First-principles data

When SiCl2I on the Si-terminated (111) surface of NiSi2 is calculated with rev-vdW-DF2, the shortest bond between an Si atom of the adsorbate and an Si atom of the surface is 2.35 Å, the Cl–Si bond length in the adsorbate is 2.07 Å and the Si–I bond length in the adsorbate is 2.48 Å.
When the reaction Zn(C2H5)(acac)* → Zn(acac)* + C2H5* on Ir(111) (acac: acetylacetonate) is calculated with harmonic transition-state theory on RPBE//rev-vdW-DF2, the log₁₀ of the forward rate constant k_f (s⁻¹) at 200 °C is 13.0, the log₁₀ of the forward rate constant k_f (s⁻¹) at 300 °C is 13.1, the log₁₀ of the forward rate constant k_f (s⁻¹) at 400 °C is 13.1, the base-10 logarithm of the per-site reverse rate constant in s⁻¹ at 300 °C and unit coverages is 10.1 and the log10 of the reactive sticking coefficient at 300 °C is -7.4.
When the reaction Zr(NMe2)4 → C8H23N4Zr* + H* (by C-H scission; Zr(NMe2)4 = tetrakis(dimethylamido)zirconium) at a full inhibitor layer of aniline (bound by aniline → C6H6N* + ½ H2; 2.0 per nm²), less one molecule per cell, on bare W(110) (1.48 nm² cell) is calculated with rev-vdW-DF2//r²SCAN+rVV10 (remark: not checked against measurements), the reaction energy with the products still adsorbed, referenced to the separated reactants is -3.42 eV.
When an Al atom (bonded to 1 O at 1.81 Å and 3 N at 1.89 to 1.91 Å; 0.8 Å into the Al0.25Ga0.75N from the interface at the Ga face (0001) of Al0.25Ga0.75N) in a stack of Al2O3 on Al0.25Ga0.75N(0001) is calculated with HSE06 ΔSCF (remark: atoms' shifts narrowly missed their lab check; one small model of the interface; the glass has partly ordered; the frozen core made Al's shifts 12% off in test molecules), the core-level shift (CLS) of Al 2p from its mean binding energy at interior sites of the Al0.25Ga0.75N is 0.32 eV.